First-principles data

Calculations on an F atom (in CF; bonded to C) of reacted CF2 (split into CF (on W) and F (on W)) on bare W(110) (coverage 0.88 per nm²) with r²SCAN+rVV10 (remark: other products may be lower) yield a bond length F-C of 1.36 Å and a height above the adsorbate-free surface's top heavy atom of 2.6 Å.